Computed values

| Compound | Symmetry | experimental value | Functional | E_form [eV atom⁻¹] |
|---|---|---|---|---|
| NdFe₂SiC | Cmcm | - | PBE | -0.42 |
| NiHPO4·H2O | Cmc21 | - | r²SCAN+U | -1.66 |
| Sr₂TmNbO₆ | Imm2 | - | r²SCAN | -3.38 |
| U₃B₂C | P3m1 | - | r²SCAN | -0.26 |
| Ag₂CrO₄ | Fd-3m | Ag2CrO4 (Pnma): formation enthalpy -712 kJ/mol (298 K) | r²SCAN | -1.18 |
| AgAlO2 | P63/mmc | - | r²SCAN | -2.18 |
| C₄₂Bi₂O₃ | P3 | - | r²SCAN+rVV10 | -0.09 |
| K2AuAs | C2/c | - | r²SCAN | -0.59 |
| PbCl₂ | Fm-3m | PbCl2 (Pnma): formation enthalpy -85.39 kcal/mol | HSE06 | -1.23 |
| TaCoB | Pnma | - | r²SCAN | -0.57 |
| Os₄PbB₄ | P4₂/n | - | PBE | 0.07 |
| K₄CuOF₄ | P4/nmm | - | r²SCAN | -2.46 |